Calculated properties

Ta2PtAl3 [P63/mmc]
functional: r2SCAN
density of states within about 0.4 eV of the Fermi level: 0.357 states/eV per atom

tetragonal Ge2 Ni3 Pt1 [P4mm]
functional: vdW-DF-cx
density of states within about 0.4 eV of the Fermi level: 0.286 states/eV per atom

trigonal Fe1 Nb2 O9 Pb3 [P-3m1], fixed Ba3FeNb2O9 cell
functional: PBEsol
density of states within about 0.4 eV of the Fermi level: 0.209 states/eV per atom
spin polarisation near the Fermi level: -89.54 %
largest spin moment on one atom: 3.616 μB

BaZrAu2Ga2 [Amm2]
functional: r2SCAN+SOC
density of states within about 0.4 eV of the Fermi level: 0.370 states/eV per atom

orthorhombic ordered ZrSi0.5Ge0.5 [Pmn21]
functional: r2SCAN+SOC
density of states within about 0.4 eV of the Fermi level: 0.283 states/eV per atom

tetragonal Pd1 Ti1 [P4/mmm]
functional: PBEsol+SOC
density of states within about 0.4 eV of the Fermi level: 1.293 states/eV per atom

SrMgHfPt2 [F222]
functional: PBEsol
density of states within about 0.4 eV of the Fermi level: 0.665 states/eV per atom
highest zone-centre vibration of the computed cell: 303.2 cm⁻¹

monoclinic ordered Sn0.5Si2.5As4 [Pm]
functional: LDA
density of states within about 0.4 eV of the Fermi level: 0.221 states/eV per atom